DFT results

TaMoS4 (P-6m2, #187) by PBE+D3(BJ) -> elastic constant C44 13.43 GPa
Ta2W2Ge3Si5 (Pm, #6) by r2SCAN -> lattice constant a 4.663 Å, lattice constant b 4.642 Å, lattice constant c 8.062 Å